Compound  Space group  Theory  Remark  ZrN–HfN mixing energy (Fm-3m endmembers as reference) [meV atom⁻¹]
ZrHfN2  P4/mmm, no. 123  PBE  doubtful: it includes the strain energy of another functional's geometry  -12.94